{"formula": "InP(100)-(2×2), ending in P dimers with one H each", "case": "band of the bend of PH bonded to two In and P (the higher in wavenumber of 2 such; 4 modes per cell), 1.4 nm² cell", "xc": "DFT-PBEsol", "remark": "not checked against measurements; rough, from few k-points", "infrared intensity per cell, sum of the two in-plane polarizations [km/mol]": 490}
{"formula": "amorphous In-Zn oxide (In:Zn = 1:3)", "case": "O atom (bonded to 1 In and 3 Zn; 3.70 Å from the defect) at an O vacancy holding two H (charge +2; as one H on metal and a hydroxyl; the missing O was bonded to 3 In and 1 Zn; nearest metals Zn at 2.1 Å, In at 2.1 Å, In at 2.2 Å, In at 2.7 Å and Zn at 2.8 Å)", "xc": "DFT-r2SCAN", "remark": "not checked against measurements; a learned potential made the glass; without the cell's charged background, about 0.2 eV higher per unit of positive charge; with the core hole its sign may differ", "ΔEB(O 1s, initial state) with respect to the pristine-film O average [eV]": 0.24, "initial-state O 1s core-level binding energy shift relative to the same atom in the defect-free structure [eV]": 0.18}
{"formula": "2nd TS of In-O scission in In2O3 wet etching (etchant H2SO4, water solvent, cluster model In(OH)2(H2O)-OIn(OH)2(H2O))", "case": "3 further explicit waters, etchant at 1 mol/L, its parts already together, a path on which the metal first binds the new group; at this point: 2 H transfers", "xc": "B3LYP-D4/C-PCM", "In–O_LG distance (LG: leaving group) [Å]": 2.345, "magnitude of the imaginary vibrational frequency [cm^-1]": 795}
{"formula": "α-cristobalite SiO2(101) with 4.9 single silanols per nm²", "case": "band of the O-H stretch of OH bonded to Hf and Si (one mode per cell) at the reacting site after the step O-HfCl3* + NH3 → O-HfCl2(NH2)* + HCl (earlier: HfCl4 binds at O-H and loses Cl as HCl), 1.6 nm² cell", "xc": "DFT-PBEsol", "remark": "such values missed their lab check in r2SCAN+rVV10; the product may have lower forms", "harmonic vibrational frequency [cm^-1]": 3515}